First-principles data

AuKO$_8$S$_2$ (space group P$\bar{1}$) was studied in DFT (r2SCAN), where its hole effective mass at 15° from the a axis equals 1.6 m_e, its effective mass of holes in a direction inclined at 31° to [1$\bar{1}$1] equals 6.1 m_e and its effective mass of holes in a direction inclined at 3° to [1$\bar{1}$$\bar{1}$] equals 11 m_e.
Within r2SCAN+SOC, Na$_2$O$_6$Rh$_2$Sn (space group C2/m) is found to have a valence-band spin splitting Δ$_v$ of 0.00 meV, a spin-splitting coefficient α$_{VB}$ of 0.00 eV Å, a spin splitting of the conduction band of 0.00 meV and a spin-splitting parameter α of the conduction band of 0.00 eV Å.